{"formula": "monoclinic hafnium dioxide", "case": "N-on-O substitution, 4e site, 3 Hf + 1 O neighbors, mean distance 2.19 Å", "xc": "HSE06", "distance from the N atom to its nearest neighbour, O (charge +5) [Å]": 1.25, "displacement of the N atom from the lattice site (charge +5) [Å]": 1.19, "distance from the N atom to its nearest neighbour, O (charge +4) [Å]": 1.33, "displacement of the N atom from the lattice site (charge +4) [Å]": 1.06, "distance from the N atom to its nearest neighbour, O (charge +3) [Å]": 1.43, "displacement of the N atom from the lattice site (charge +3) [Å]": 0.90}
{"formula": "IGZO", "sg": "R3m, No. 160", "case": "Sb-on-Zn substitution", "xc": "HSE06", "remark": "a further charge may be stable", "highest stable charge [e]": 3, "lowest stable charge [e]": 0.00}
{"formula": "Si(111) with a full monolayer of H, one bound to each top Si atom", "case": "C atom (in C9H24HfN3; bonded to 2 H, N and C; one of 3 alike) of the adsorbed product of the step Si-H* + Hf(NEtMe)4 → Si-Hf(NEtMe)3* + HNEtMe, 0.87 nm⁻² coverage", "xc": "r²SCAN ΔSCF on r²SCAN+rVV10 geometries", "remark": "not checked against measurements; the product may have lower forms", "core-level C 1s binding-energy shift (relative to C bonded to 2 H, N and C in gaseous Hf(NEtMe)4) [eV]": 0.06, "initial-state part of the C 1s shift (relative to C bonded to 2 H, N and C in gaseous Hf(NEtMe)4) [eV]": 1.10, "final-state (screening) part of the C 1s shift (relative to C bonded to 2 H, N and C in gaseous Hf(NEtMe)4) [eV]": -1.04}
{"formula": "Ta(CH3)2Cl* → Ta(CH3)2* + Cl* on the N-terminated ε-TaN(10-11) surface", "xc": "harmonic transition-state theory on rev-vdW-DF2", "remark": "this method missed its lab check on barriers", "log10 of the forward rate constant in s⁻¹ (200 °C)": 10.5, "log10 of the forward rate constant in s⁻¹ (300 °C)": 11.0, "log10 of the forward rate constant in s⁻¹ (400 °C)": 11.3, "log10 of the backward rate constant in s⁻¹ (300 °C, per site at unit coverages)": 6.7}
{"formula": "alpha-aluminium oxide", "case": "Ag-on-Al substitution", "xc": "DD-RSH-CAM", "distance from the Ag atom to its nearest neighbour, O (charge -1) [Å]": 2.01, "displacement of the Ag atom from the lattice site (charge -1) [Å]": 0.16, "distance from the Ag atom to its nearest neighbour, O (charge -2) [Å]": 2.07, "displacement of the Ag atom from the lattice site (charge -2) [Å]": 0.50}
{"formula": "face-centered cubic aluminium", "case": "O in an interstitial position, at the lowest point of the migration energy curve", "xc": "PBEsol", "remark": "this method missed its lab check", "relaxation volume [Å³]": 8.6}
{"formula": "α-quartz silicon(IV) oxide", "sg": "P3221, No. 154", "xc": "optB88-vdW//rev-vdW-DF2", "remark": "not checked against measurements", "harmonic free energy of formation at 200 °C (from solid Si and O2 gas at 1 bar) [eV/atom]": -2.632, "harmonic free energy of formation at 300 °C (from solid Si and O2 gas at 1 bar) [eV/atom]": -2.570, "harmonic free energy of formation at 400 °C (from solid Si and O2 gas at 1 bar) [eV/atom]": -2.507}
{"formula": "wurtzite-structure GaN containing 4.17 at.% lithium and 8.33 at.% zirconium relative to total cations", "case": "zero stress, one Ga42Zr4Li2N48 special quasirandom structure (SQS)", "xc": "r²SCAN+rVV10", "volume per cation site [Å³]": 23.27, "c/a ratio": 1.616, "mean internal parameter u": 0.3787}
{"formula": "Mo-on-Al substitutional defect at a CsCl-type RuAl Σ5 (310)[001] symmetric tilt CSL boundary", "case": "1.18 solute atoms/nm²", "xc": "r2SCAN", "remark": "the solute's site lies off the boundary plane", "shortest Mo-Ru distance [Å]": 2.53, "shortest Mo-Al distance [Å]": 2.86, "Bader charge of the Mo solute [e]": 0.88, "expansion normal to the boundary, relative to the clean one [Å]": 0.04}
{"formula": "*CO2 → *CO + *O over Ru(10-11)", "xc": "rev-vdW-DF2", "remark": "this method missed its lab check", "activation barrier from the adsorbed reactant [eV]": 0.24, "energy of the transition state relative to the gas-phase reactant [eV]": -0.62}
{"formula": "Cu atom dissolved interstitially in amorphous GeSe2", "case": "total cell charge +1, mean over cells of the lowest-energy site", "xc": "r2SCAN", "remark": "this method missed its lab check; a learned potential made the glass; the guest binds to a flaw of the glass in some cells", "distance from Cu to its nearest atom [Å]": 2.34}
{"formula": "elementary step CCN* + * → C2* + N* on Al3Ta(110) with Al termination", "xc": "harmonic transition-state theory on rev-vdW-DF2", "remark": "this method missed its lab check on barriers", "log10 of the forward rate constant in s⁻¹ (200 °C)": -1.7, "log10 of the forward rate constant in s⁻¹ (300 °C)": 0.8, "log10 of the forward rate constant in s⁻¹ (400 °C)": 2.6, "log10 of the backward rate constant in s⁻¹ (300 °C, per site at unit coverages)": 3.5}
{"formula": "beta-Si3N4", "sg": "P63/m", "case": "vacancy of Si next to interstitial O, charge -3, spin 1/2, about Cs symmetry, nucleus: Si with 4 N at 1.72 to 1.75 Å, 2.47 Å from the atom with the most spin, mean of 2 alike", "xc": "PBEsol on HSE06 geometries", "net spin on the atom (in its Voronoi cell) [electrons]": 0.017}
{"formula": "4H-carborundum", "case": "Ti-on-Si substitution, polytype 4H, cubic (k) Si lattice site, charge state 0", "xc": "r2SCAN", "displacement of Ti from the lattice site [Å]": 0.05}
{"formula": "clean TiN(100) surface", "case": "inhibitor layer of 1-hexyne (bound by BuCCH → C6H9* + ½ H2), 1.78 nm² supercell, coverage of 0.6 molecules/nm²", "xc": "r²SCAN+rVV10", "remark": "its electronic state is in doubt", "work function [eV]": 2.96}
{"formula": "NiCl2(10-14) facet", "case": "reaction Ni* + 2 Cl* + HI(g) → Ni vacancy + NiClI(g) + HCl(g) at a top Ni atom (originally bonded to 5 Cl), 1.44 nm² supercell", "xc": "rev-vdW-DF2//r²SCAN+rVV10", "remark": "r2SCAN+rVV10 missed its lab check on which materials etch", "overall reaction energy per atom removed [eV]": 2.48}